Crystal & Symmetry & Method & Result \\
\hline
Ba2Li2O6Pu & R-3m & r²SCAN shifted to the HSE06 gap & static refractive index n(0) 1.97; optical permittivity ε_opt 3.90; refractive index n (λ = 589 nm) 2.03; long-wavelength refractive-index anisotropy 0.046; 589 nm birefringence 0.037; energy at which direct absorption first reaches 1 per micrometre 2.80 eV \\
B4F2Nd4O11 & C2/c & r²SCAN shifted to the HSE06 gap & static refractive index n(0) 1.84; optical permittivity ε_opt 3.38; refractive index n (λ = 589 nm) 1.86; long-wavelength refractive-index anisotropy 0.035; 589 nm birefringence 0.036; Abbe number 61 \\
Al2NiS4 & P4122 & r²SCAN shifted to the HSE06 gap & static refractive index n(0) 2.47; optical permittivity ε_opt 6.12; refractive index n (λ = 589 nm) 2.61; long-wavelength refractive-index anisotropy 0.031; 589 nm birefringence 0.058; Abbe number 12 \\
Ag5Cl12Pt & P-1 & r²SCAN+rVV10 shifted to the HSE06 gap & static refractive index n(0) 2.54; optical permittivity ε_opt 6.43; refractive index n (λ = 589 nm) 2.19; long-wavelength refractive-index anisotropy 0.621; 589 nm birefringence 0.661; energy at which direct absorption first reaches 1 per micrometre 1.20 eV \\
C3H6N10O & P21/c & r²SCAN+rVV10 shifted to the HSE06 gap & static refractive index n(0) 1.93; optical permittivity ε_opt 3.71; refractive index n (λ = 589 nm) 2.12; long-wavelength refractive-index anisotropy 0.713; 589 nm birefringence 0.991; energy at which direct absorption first reaches 1 per micrometre 2.22 eV \\
C12H14N6Ni & P-1 & r²SCAN+rVV10 shifted to the HSE06 gap & static refractive index n(0) 1.72; optical permittivity ε_opt 2.97; refractive index n (λ = 589 nm) 1.76; long-wavelength refractive-index anisotropy 0.286; 589 nm birefringence 0.307; Abbe number 31 \\
K2O8RbV2Y & P-3m1 & r²SCAN shifted to the HSE06 gap & static refractive index n(0) 1.82; optical permittivity ε_opt 3.31; refractive index n (λ = 589 nm) 1.86; long-wavelength refractive-index anisotropy 0.067; 589 nm birefringence 0.071; Abbe number 30 \\
CeLi2MgSe4 & P2/m & r²SCAN shifted to the HSE06 gap & static refractive index n(0) 2.66; optical permittivity ε_opt 7.07; refractive index n (λ = 589 nm) 3.23; long-wavelength refractive-index anisotropy 0.206; 589 nm birefringence 0.465; energy at which direct absorption first reaches 1 per micrometre 1.84 eV \\
Al2GaSb3 & Cc & r²SCAN+rVV10 shifted to the HSE06 gap & static refractive index n(0) 3.30; optical permittivity ε_opt 10.9; refractive index n (λ = 589 nm) 4.07; long-wavelength refractive-index anisotropy 0.006; 589 nm birefringence 0.048; energy at which direct absorption first reaches 1 per micrometre 1.88 eV \\
Zn3BeTe4 & P-43m & r²SCAN+rVV10 shifted to the HSE06 gap & static refractive index n(0) 2.70; optical permittivity ε_opt 7.26; refractive index n (λ = 589 nm) 2.91; Abbe number 9.7; energy at which direct absorption first reaches 1 per micrometre 2.86 eV; calculated onset–gap separation (E_onset − E_gap) 0.08 eV \\
CsPO3 (caesium metaphosphate) & P21/c & r²SCAN shifted to the HSE06 gap & static refractive index n(0) 1.57; optical permittivity ε_opt 2.47; refractive index n (λ = 589 nm) 1.58; long-wavelength refractive-index anisotropy 0.021; 589 nm birefringence 0.022; Abbe number 76 \\
K3Ca2PaTe6 & C2/m & r²SCAN+rVV10 shifted to the HSE06 gap & static refractive index n(0) 2.36; optical permittivity ε_opt 5.58; refractive index n (λ = 589 nm) 2.62; long-wavelength refractive-index anisotropy 0.107; 589 nm birefringence 0.188; energy at which direct absorption first reaches 1 per micrometre 2.49 eV \\